Computed values

With RPBE, we obtain for SiH4 adsorbed on bare θ-TaN(0001), ending in Ta (coverage 1.12 per nm², reacted: split into SiH3 (on Ta) and H (on Ta), 1 Si-H bond opened) (remark: the same calculation in r2SCAN+rVV10 missed its lab check; the surface is metastable, as it has a lower form; other products may be lower) a reactive adsorption energy from the gas (negative if exothermic) of -3.29 eV.
With vdW-DF2, we obtain for benzotriazole adsorbed on bare RuO2(110) (coverage 0.85 per nm², reacted: split into C6H4N3 (on Ru) and H (on O), 1 N-H bond opened) (remark: the same calculation in r2SCAN+rVV10 missed its lab check; other products may be lower) a reactive adsorption energy from the gas (negative if exothermic) of -2.14 eV.
With ωB97M-V//r²SCAN+rVV10, we obtain for CO adsorbed on Ge(100)-(2×1), with one OH and one H on each dimer, and every OH on the same side of the row (coverage 0.78 per nm², reacted: CHO2 (with OH from the surface, on Ge)) (remark: not checked against measurements; other products may be lower) a reactive adsorption energy from the gas (negative if exothermic) of -0.84 eV.
Calculations on butanal adsorbed on amorphous SiO2 with 2.1 OSiMe3 and 2.1 OH per nm² (coverage 0.69 per nm², reacted: C5H11O (with CH3 from the surface, on Si)) with ωB97M-V//r²SCAN+rVV10 (remark: not checked against measurements; one small patch, and a learned potential made the glass; the surface is metastable, as it has a lower form; other products may be lower) yield a reactive adsorption energy from the gas (negative if exothermic) of -1.96 eV.
With r²SCAN+rVV10, we obtain for NO on clean Ta(110) (coverage 0.81 per nm², reacted: split into N (on Ta) and O (on Ta), 1 N-O bond opened) (remark: this method missed its lab check; other products may be lower) a reactive adsorption energy from the gas (negative if exothermic) of -9.92 eV.
With r²SCAN+rVV10, we obtain for 1,3-dimethylimidazol-2-ylidene adsorbed on TiN(111), with a full layer of O in the places of the next N, and H on one O in three (coverage 1.08 per nm², reacted: C5H9N2 (with H from the surface, unbound)) (remark: not checked against measurements; an idealized termination; other products may be lower) a reactive adsorption energy from the gas (negative if exothermic) of -1.90 eV.
Calculations on SiH2Cl2 on the clean rutile TiO2(110) surface (coverage 0.87 per nm², reacted: split into SiHCl2 (on O and Ti) and H (on O), 1 Si-H bond opened) with rev-vdW-DF2//r²SCAN+rVV10 (remark: not checked against measurements; electrons probably enter the slab's conduction band, so it's sensitive to the cell and method; depends on the slab's thickness; other products may be lower) yield a reactive adsorption energy from the gas (negative if exothermic) of -1.61 eV.
With vdW-DF2, we obtain for H2S adsorbed on bare Ir(111) (coverage 0.98 per nm², reacted: split into S (on Ir) and 2 × H (on Ir), 2 S-H bonds opened) (remark: the same calculation in r2SCAN+rVV10 missed its lab check; other products may be lower) a reactive adsorption energy from the gas (negative if exothermic) of -1.71 eV.